First-principles data

When titanium trifluoride (TiF3) (I4_1/a, #88) is calculated with r²SCAN+U, the formation energy is -3.66 eV/atom. In the lab, TiF3 (R-3c) shows a formation enthalpy of -1435.5 kJ/mol (298.15 K).
When Rb2SnI6 (Fm-3m) is calculated with r²SCAN+rVV10, the computed band gap is 0.19 eV.
We ran DFT-r2SCAN on ε-NiIn and found that its shear modulus is 58 GPa and its Young's modulus is 150 GPa.
We ran r²SCAN+U on CsCrO2 (Fdd2, #43) and found that its magnetic moment is 0.75 μB/atom.
We ran DFT-r2SCAN on Gd6CoCuIn (Immm, #71) and found that its largest atomic moment is 7.31 μB, its magnetisation is 2.20 T and its size of the spin polarisation at Fermi level is 17 %.
We ran DFT-r2SCAN on NaB3CN2 (Pm, #6) (spin polarisation off) and found that its bulk modulus is 105 GPa.
We ran r²SCAN+rVV10 on KBrF2 (P4/mmm, #123) and found that its computed band gap is 1.87 eV.
We ran r²SCAN+rVV10 on Co2OCl2 (P-3m1, #164) and found that its formation energy is -0.98 eV/atom.
When LaGa (Pnma, #62) is calculated with DFT-r2SCAN, the density is 6.23 g/cm³, the cohesive energy is 4.07 eV/atom and the states at Fermi level is 0.548 per eV per atom.
When KMnSi2O6 (C2/c, #15) is calculated with r²SCAN+U, the density is 3.60 g/cm³ and the energy above competing phases is 32 meV/atom.
When SrLaVO4 (C2, #5) is calculated with r²SCAN+U, the density is 5.97 g/cm³ and the energy above competing phases is -19 meV/atom.
When LiSrSbF6 (Pmn2_1, #31) is calculated with r²SCAN+rVV10, the volume is 14.4 Å³/atom.
We ran DFT-r2SCAN on ordered MnNi2Sn0.5Ge0.5 (R-3m, #166) and found that its volume is 12.8 Å³/atom.
When KNbMoO6 (P2_1/m, #11) is calculated with DFT-r2SCAN, the formation energy is -2.40 eV/atom.
When NaTlMn2O8 (I-4) is calculated with DFT-r2SCAN, the formation energy is -1.33 eV/atom.
We ran DFT-PBE on Cs5GdTeSe3 (Pmn21) and found that its formation energy is -1.28 eV/atom.
When RbAuTe2 (P4/mbm, #127) is calculated with DFT-HSE06, the computed least direct gap is 1.70 eV.
We ran r²SCAN linear response, Monte Carlo on BaFe2Se4 (I4/m, #87) and found that its Néel temperature by linear response is 401 K.
When V7Os5Be4 (P2, #3) is calculated with DFT-r2SCAN, the density is 11.41 g/cm³, the cohesive energy is 5.85 eV/atom and the states at Fermi level is 0.457 per eV per atom.
We ran DFT-PBE on double perovskite BaNdCo2O6 (remark: 4f moments left out) and found that its largest atomic moment is 1.56 μB, its magnetisation is 0.40 T, its size of the spin polarisation at Fermi level is 78 % and its lead of parallel spins over the best other order is 40 meV per magnetic atom.
We ran DFT-r2SCAN on PtTa2Se7 (C2/m, #12) and found that its density is 7.78 g/cm³, its energy above competing phases is 0 meV/atom, its cohesive energy is 4.65 eV/atom and its states at Fermi level is 0.10 per eV per atom.
When Mn2RuGe (F-43m, #216) is calculated with DFT-r2SCAN, the density is 8.71 g/cm³, the energy above competing phases is 35 meV/atom, the cohesive energy is 4.38 eV/atom and the states at Fermi level is 0.64 per eV per atom.
We ran DFT-HSE06 on K2CoPdF6 (I4/m, #87) and found that its largest atomic moment is 2.63 μB and its magnetisation is 0.00 T.
When Ge2SiO6 (Pmc21) is calculated with r²SCAN+rVV10, the bulk modulus is 84 GPa.